DFT results

compound; symmetry; functional; remark; result
Pt4Rh5Ni; P4/mmm, No. 123; r2SCAN; -; "CIELAB lightness L* 91; color coordinate a* 1; b* value 2; C* (CIELAB color) 3"
Ag4LaSi2; Cmmm, No. 65; r2SCAN; metallic, and in good metals electrons carry most of the heat; "bulk modulus divided by modulus of rigidity 2.32; longitudinal wave velocity 4.43 km s⁻¹; vt 2.32 km s⁻¹; Debye sound velocity vD 2.59 km s⁻¹; characteristic Debye temperature Θ 288 K; minimum lattice thermal conductivity κ_min 0.71 W m⁻¹ K⁻¹"
RhFe3As8; P2/m, No. 10; r2SCAN; -; net magnetic moment μ 0.03 μB/atom
Hf2Si (dihafnium silicide); Pnma, No. 62; r2SCAN; -; "reflectance (λ = 450 nm) 51 %; reflectance (λ = 550 nm) 54 %; reflectance (λ = 633 nm) 52 %; reflectance (λ = 650 nm) 52 %"